{"formula": "MnCo₂Pb", "sg": "Fm3̄m", "xc": "r2SCAN", "net magnetization [μB per atom]": 1.39}
{"formula": "NbCuB", "sg": "P-62m", "xc": "PBEsol", "B0 [GPa]": 246}
{"formula": "scandium orthotantalate (ScTaO₄)", "sg": "C2/c", "case": "with the lattice vectors of YTaO₄", "xc": "HSE06", "calculated E_gap [eV]": 5.18}
{"formula": "CrFe₄Cu", "sg": "F4̄3m", "xc": "PET-OMat-S (machine-learned potential)", "speed of sound (longitudinal, polycrystalline) [km/s]": 5.595, "polycrystalline transverse sound velocity [km/s]": 3.296, "θD^el [K]": 474.1}